Compound, Space group, Functional, Result
FeTi10Sb5, I422, r2SCAN, Fe-site V_zz 1.74 ×10²¹ V/m²; Fe-site field-gradient asymmetry parameter 0.14
Nb6Mo5Ga, Immm, r2SCAN, Ga-site V_zz 0.74 ×10²¹ V/m²; Ga-site field-gradient asymmetry parameter 0.30; modulus of the gallium nuclear quadrupole coupling e²Qq/h 3.05 MHz; Ga NQR frequency ν_NQR (highest line) 1.55 MHz
Sr3LaC2N4F5, Cm, r2SCAN, La-site V_zz -5.23 ×10²¹ V/m²; La-site field-gradient asymmetry parameter 0.89; modulus of the lanthanum nuclear quadrupole coupling e²Qq/h 26.1 MHz; La NQR frequency ν_NQR (highest line) 5.11 MHz; C-site V_zz -4.17 ×10²¹ V/m²; C-site field-gradient asymmetry parameter 0.03
Mg2Sb, I4/mmm, r2SCAN, Sb-site V_zz -3.97 ×10²¹ V/m²; Sb-site field-gradient asymmetry parameter 0.00; modulus of the antimony nuclear quadrupole coupling e²Qq/h 52.2 MHz; Sb NQR frequency ν_NQR (highest line) 15.6 MHz
Mn5As, Cmmm, r2SCAN, As-site V_zz 1.14 ×10²¹ V/m²; As-site field-gradient asymmetry parameter 0.85; modulus of the arsenic nuclear quadrupole coupling e²Qq/h 8.61 MHz; As NQR frequency ν_NQR (highest line) 4.80 MHz
Nb2HfSi2, P4/mbm, r2SCAN, Hf-site V_zz -8.10 ×10²¹ V/m²; Hf-site field-gradient asymmetry parameter 0.00; modulus of the hafnium nuclear quadrupole coupling e²Qq/h 660 MHz; Hf NQR frequency ν_NQR (highest line) 141 MHz; Nb-site V_zz 1.86 ×10²¹ V/m²; Nb-site field-gradient asymmetry parameter 0.86
Ba2AgO3, Immm, r2SCAN, Ag-site V_zz 16.6 ×10²¹ V/m²; Ag-site field-gradient asymmetry parameter 0.32; Ba-site V_zz 1.65 ×10²¹ V/m²; Ba-site field-gradient asymmetry parameter 0.41; modulus of the barium nuclear quadrupole coupling e²Qq/h 9.43 MHz; Ba NQR frequency ν_NQR (highest line) 4.85 MHz
ZrHf4C4, I4/m, r2SCAN, Hf-site V_zz 16.6 ×10²¹ V/m²; Hf-site field-gradient asymmetry parameter 0.22; modulus of the hafnium nuclear quadrupole coupling e²Qq/h 1351 MHz; Hf NQR frequency ν_NQR (highest line) 288 MHz; Zr-site V_zz 20.0 ×10²¹ V/m²; Zr-site field-gradient asymmetry parameter 0.00